Computed values

Calculations on the reaction O-H* + MoF6 → O-MoF5* + HF on 4H-SiC(0001), with one OH on each top Si atom (0.98 nm² cell) with HSE06-D3(BJ)//r2SCAN+rVV10 (remark: r2SCAN+rVV10 missed its lab check on barriers; a higher saddle may lie on the way; on the hexagonally stacked one of this polytype's two terraces) yield a transition-state energy (relative to the separated reactants) of -0.09 eV.

Calculations on interstitial N in diamond cubic Si (Fd-3m) (charge 0, Cs symmetry, local vibrational mode: the 2nd highest of 4) with RPBE at r2SCAN's lattice yield a harmonic wavenumber (64-site cell, one k-point) of 735 cm-1.

With r2SCAN ΔSCF on r2SCAN+rVV10 geometries, we obtain for a Hf atom (in C8H13HfO; bonded to O and 6 C, and to 2 O of the surface) of the adsorbed product of the step O-H* + Hf(MeCp)2Me(OMe) → O-Hf(MeCp)Me(OMe)* + MeCpH on (-111)-oriented monoclinic HfO₂ after surface hydroxylation (2.3 × 10¹⁴ terminal and 2.3 × 10¹⁴ bridging OH groups/cm²) (coverage 0.76 × 10¹⁴ cm⁻²) (remark: its lab check passed, but had no case like this; its calibration, in a metal, may not carry over; the product may have lower forms; less sure for a transition metal in a compound) a core-level Hf 4f7/2 binding energy (from the vacuum level of the adsorbate-free surface, calibrated to one measured line) of 21.01 eV.

Calculations on substitutional fluorine on the oxygen site in ZnInGaO₄ (No. 160) (ordered structure, O site coordinated by 1 Ga and 3 Zn, +1 charge state, electron-phonon scattering neglected, defect concentration 1×10²⁰ cm⁻³) with PBEsol (partly with r2SCAN force constants) + T-matrix and Boltzmann transport (remark: the same calculation in r2SCAN missed its lab check on dopants that give free carriers; the defect's scattering is probably a little low; the real, disordered material conducts heat much less well) yield a mean phonon-defect scattering rate (0.5 THz) of 0.015 ns⁻¹, a mean phonon-defect scattering rate (1 THz) of 0.33 ns⁻¹, a mean phonon-defect scattering rate (1.5 THz) of 3.5 ns⁻¹, a mean phonon-defect scattering rate (2 THz) of 61 ns⁻¹, a mean phonon-defect scattering rate (3 THz) of 32 ns⁻¹ and a mean phonon-defect scattering rate (4 THz) of 42 ns⁻¹.

Calculations on the asymmetric 35.4° grain boundary (1 -4 1)/(-11 -4 5) (Σ27) in fcc Ag with RPBE (remark: not checked against measurements) yield a grain boundary energy of 0.47 J/m².

Calculations on outward diffusion of O at the Rh(110) surface (1.6 O atoms/nm², from its most stable site 2.15 to 4.3 Å deep to that up to 2.15 Å deep) with BEEF-vdW on rescaled rev-vdW-DF2 geometries yield an overall barrier (without zero-point energy) of 1.00 eV.

Calculations on the reaction O-[C8H11O2Si]* + Ru(EtCp)2 → O-Ru(EtCp)* + [C8H11O2Si]EtCp (Ru(EtCp)2 = bis(ethylcyclopentadienyl)ruthenium) at a full inhibitor layer of trimethoxy(phenyl)silane (bound by SiPh(OMe)3 + H* → SiC8H11O2* + CH4O; 2.1 per nm²) on OH-terminated amorphous SiO₂ (4.1 OH nm⁻²) (cell footprint 1.45 nm²) with r2SCAN+rVV10 (remark: not checked against measurements; one patch of a glass that a learned potential made; the slab has a lower form) yield a reaction energy (from the separated reactants to the adsorbed products) of 2.07 eV.

With HSE06-D3(BJ)//r2SCAN+rVV10, we obtain for the etch step (*N)3SiF + H2O(g) → (*N)2SiF(OH) + *NH (H2O breaking the Si-N back bond) on amorphous Si3N4 with 4.3 F and 4.3 NH per nm² (at the Si that starts bonded to F at 1.58, N at 1.73, N at 1.77 and N at 1.80 Å, whose 1.80 Å bond breaks, 1.16 nm² cell) (remark: its edge-sharing tetrahedra may be unusually reactive; one patch of a glass that a learned potential made; one site of one small amorphous model; the surface is metastable, as it has a lower form) a calculated gap of the thin slab with its surface states (with the products adsorbed) of 5.03 eV.

With r2SCAN+rVV10, we obtain for a free-standing ZrO₂ slab (parent phase: polar orthorhombic Pca21, orientation: (001), cation layers: 8) (c as polar axis, F⁻ bound to the positive polar surface and F on O sites of the negative one, areal density 1 per 27 Å² each) (remark: not checked against measurements; rough, as the bare film leaves this phase) an energy change from the bare film (per pair of charges put on the faces, taking up HF and giving off H2O, negative if favorable) of -2.115 eV.

With HSE06+rVV10 on r2SCAN+rVV10 geometries, we obtain for one Zn atom on free-standing monolayer 1T-PtSe2 with two Se vacancies, one in each face and as close as they can be (remark: not checked against measurements; leaving the opening costs more) a barrier to pass through the sheet from where it lands of 0.68 eV.

Calculations on D023 Al₃Zr (No. 139) (Strukturbericht D0_23) with r2SCAN (remark: not checked against measurements) yield a squared Drude plasma energy (along a) of 23.5 eV² and a squared Drude plasma energy (along c) of 12.6 eV².

Calculations on the aqueous conversion of [Cd(C2H4O7P2)(H2O)4]²⁻ (distorted octahedral, singlet, ligand bound by 2 phosphoryl O, protonated at alcohol O) to [Cd(C2H5O7P2)(OH)(H2O)2]²⁻ (trigonal bipyramidal, singlet, ligand bound by 2 phosphoryl O, protonated at alcohol O and phosphoryl O) (balanced by liquid water; ligand, in any protonation state: 1-hydroxyethane-1,1-diphosphonate) with r2SCAN-D4/SMD//B3LYP-D4 with no outer waters (remark: not checked against measurements) yield a standard Gibbs energy change at 25 °C of 5.4 kJ/mol.

With PBEsol, we obtain for brittle cleavage along a (0001) sheet of Ga solutes occupying Co lattice sites in Co (No. 194) (Ga areal density 4.78 nm⁻², i.e. 1 per 4 in-plane primitive cells, uncharged cell, interlayer spacing 1.98 Å at the cut) a rigid separation energy (at a rigid opening of 2.2 Å) of 4.217 J/m² and a rigid separation energy (rigidly separated, far apart) of 4.521 J/m².

With r2SCAN on r2SCAN+rVV10 geometries, we obtain for the reaction Si-O + NH3 → Si-NH2 + H-O of one molecule with one Si-O bond in amorphous SiOCN with 11 at.% H (Si₄₀O₄₀N₁₈C₁₀H₁₄ model) (single site chosen for a low-energy TS and product: bond length 1.65 Å, Si under attack bound to 2 O and 2 N, departing O bound to 2 Si with a bond angle of 134°) (remark: not checked against measurements; the glass is a bond-switching model) an energy of the molecule beside the bond before it reacts (relative to the free gas and the empty glass) of -0.43 eV.

With r2SCAN+rVV10, we obtain for charge-compensated Zn-doped tetragonal Hf₀.₅Zr₀.₅O₂ (P42/nmc) with Zn on 9.38% of cation sites and vacancies on 4.69% of O sites (fully relaxed, single Zr₁₅Hf₁₄Zn₃O₆₁ SQS) (remark: the tetragonal cell is distorted, and is tetragonal only on average) a volume per cation site of 33.11 Å³.

Calculations on the reaction SiH2Cl2 → SiH2Cl* + Cl* on bare Si0.5Ge0.5(100), with buckled dimers (p(2×2)) (1.22 nm² cell) with r2SCAN+rVV10 (remark: this method missed its lab check on barriers; a lower path may exist; one random arrangement of the alloy) yield a transition-state energy (relative to the separated reactants) of -0.29 eV.

Calculations on the gas-phase dissociative ionization e⁻ + AlMe2Br → AlMeBr⁺ + CH3 + 2 e⁻ with PBE0-D3(BJ)//ωB97X-D3(BJ) (remark: not checked against measurements) yield a thermochemical threshold energy at 0 K of 10.29 eV.

Calculations on [010](001) slip in Ni₂Si (No. 62) (interplanar spacing at the slip plane 0.61 Å, lattice parameters b < a < c) with RPBE on r2SCAN geometries (remark: not checked against measurements) yield a unstable stacking fault energy (also relaxed sideways) of 1411 mJ/m².

Calculations on a near-interface Si dangling bond with three O back-bonds at SiO₂/Si-strained Si₀.₇₅Ge₀.₂₅(110) (4.3 Å into the amorphous SiO2 from interface 2, total charge +1, reaction: Si-H + H on an anion → bare Si + H2) with r2SCAN (remark: one path at one site in one model; the same calculation in HSE06 missed its lab check) yield a forward barrier of 0.83 eV, a reverse barrier of 0.14 eV and a reaction energy (final less initial state) of 0.69 eV.

Calculations on an O atom (bonded to 1 In and 3 Zn; 3.91 Å from the defect) at an O vacancy (charge +2; the missing O was bonded to 4 Zn; nearest metals Zn at 2.0 Å, Zn at 2.4 Å, Zn at 2.4 Å, Zn at 2.5 Å and Zn at 3.2 Å) in amorphous In-Zn-O with In:Zn = 1:5 with LAK on r2SCAN geometries (remark: such values missed their lab check; a learned potential made the glass; includes a lasting rearrangement of the glass) yield a quadrupole coupling C_Q of ¹⁷O of 2.33 MHz.

With ωB97M-V//ωB97X-D3(BJ), we obtain for gaseous RuF (name: ruthenium monofluoride) (remark: not checked against measurements; unsure, as CCSD(T) disagrees; includes a large, rough spin-orbit shift) an adiabatic electron affinity of 1.13 eV.

Calculations on aluminum interstitial migration in Nb₂N (No. 162) with r2SCAN (remark: not checked against measurements) yield a migration barrier (within the (001) plane) of 1.86 eV, a migration barrier (in all three dimensions) of 2.37 eV, a solution energy at the highest saddle (against bulk Al) of 6.83 eV, an energy of the true interstitial above the lowest form, where it takes a host atom's site of 0.41 eV and a migration barrier as a true interstitial, never resting on a host atom's site of 1.45 eV.

With r2SCAN, we obtain for a Ga atom (with a share of the trapped electrons; neighbours O at 1.84, 1.87 and 1.93 Å; nearest metal In at 2.81 Å; 1.62 Å from the defect) at an O vacancy (charge 0; the missing O was bonded to 2 In and 1 Ga; nearest metals Ga at 1.6 Å, In at 1.9 Å, In at 2.6 Å, Zn at 2.7 Å and Zn at 2.9 Å) in In-Ga-Zn oxide (amorphous, 2:1:1 metal atomic ratio) (remark: not checked against measurements; a learned potential made the glass; with the core hole its sign may differ) an initial-state Ga 1s binding-energy shift (relative to its element's mean in the defect-free film) of 0.10 eV and an initial-state Ga 1s binding-energy shift (relative to the same atom without the defect) of 0.12 eV.

Calculations on a full inhibitor layer of pivalic acid (bound by tBuCOOH → C5H9O* + O* + ½ H2) on bare (110) face of molybdenum (lateral cell area 1.54 nm², 2.6 molecules per square nanometre) with rev-vdW-DF2//r2SCAN+rVV10 (remark: r2SCAN+rVV10 missed its lab check on layers' densities and losses; the first product reacted further) yield a mean reaction energy per molecule of -3.75 eV and a reaction energy of putting back the most weakly held molecule of -3.48 eV.

Calculations on the gas-phase conversion of WOF₄ to WOClF₃ via protonolysis by HCl with release of HF with ωB97X-D3(BJ) yield a W-F distance (reacting bond in the first reactant) of 1.85 Å, a W-F Mayer bond order (reacting bond in the first reactant) of 1.02, a Hirshfeld charge on the W in the first reactant of 1.01 e, a H-Cl distance (reacting bond in the second reactant) of 1.28 Å and a H-Cl Mayer bond order (reacting bond in the second reactant) of 0.99.

Calculations on the reaction 1/2 H2(g) → H(surface) on initially bare Ni(110), after adsorbing 1.5 H per nm² (0.68 nm² cell) with RPBE//r2SCAN+rVV10 (remark: r2SCAN+rVV10 missed its lab check; its electronic state is in doubt) yield a mean reaction energy (from zero up to this coverage) of -0.13 eV.

With r2SCAN+rVV10, we obtain for the reaction GaCl3(g) → GaCl2* + Cl* (dissociative adsorption; GaCl2 goes to the Ga atom and Cl to the N atom) at two bonded surface atoms (bare Ga and bare N) on clean GaN(11-20) surface (cell cross-section 1.14 nm² parallel to the surface) (remark: its electronic state is in doubt) a Bader charge of the reacting N atom at the transition state of -1.25 e and a Bader charge of the reacting Cl atom at the transition state of -0.34 e.

Calculations on the reaction Al(CH3)Cl* → AlCl* + CH3* on Al-terminated RuAl(100) with harmonic transition-state theory on RPBE//rev-vdW-DF2 yield a log10 of the forward rate constant in s⁻¹ (200 °C) of 4.7, a log10 of the forward rate constant in s⁻¹ (300 °C) of 6.1, a log10 of the forward rate constant in s⁻¹ (400 °C) of 7.1 and a log10 of the backward rate constant in s⁻¹ (300 °C, per site at unit coverages) of 8.3.

With r2SCAN+rVV10, we obtain for the reaction Si-O + HF → Si-F + H-O of one molecule with one Si-O bond in amorphous Si₂N₂O network (for one representative 1.64 Å Si–O bond, attacked Si coordinated by 1 O and 3 N, leaving O by 2 Si, Si–O–Si angle 114°) (remark: not checked against measurements; a learned potential made the glass) an energy of the molecule beside the bond before it reacts (relative to the free gas and the empty glass) of -0.11 eV.

With r2SCAN, we obtain for H-segregated Mo(110)/TiN(001) coincidence interface (solute at the most stable interstitial site, one per 0.84 nm², 12:10 coincidence cell, 26.2° rotation, TiN strained by -1.9% and -4.1%) (remark: not checked against measurements; an idealized interface, with no sites tried inside the TiN) a segregation energy from an interstitial site in bulk Mo (negative if bound) of -0.94 eV.

Calculations on the reaction [C4H9O3P]H* + MoO2Cl2 → [C4H9O3P]MoO2Cl* + HCl at a full inhibitor layer of butylphosphonic acid (bound by BuPO3H2 → PC4H10O3* + ½ H2; 5.6 per nm²), less one molecule per cell, on clean TiN (100) facet (cell footprint 1.78 nm²) with r2SCAN+rVV10 yield a Bader charge of the reacting O atom at the transition state of -1.44 e, a Bader charge of the reacting H atom at the transition state of 0.43 e, a Bader charge of the reacting Mo atom at the transition state of 2.28 e and a Bader charge of the reacting Cl atom at the transition state of -0.45 e.

In experiments on CoAl (Pm-3m), the formation enthalpy is -26.4 kcal/mol (CsCl type). With rev-vdW-DF2 in VASP, we obtain for B2 CoAl (No. 221) an energy of formation of -0.6 eV per atom.